- TaNb2B2 (P4/mbm): DFT (PBE) computed bandgap 0.0 eV
- As₂CuSn (#122): DFT (r2SCAN) computed bandgap 0.0 eV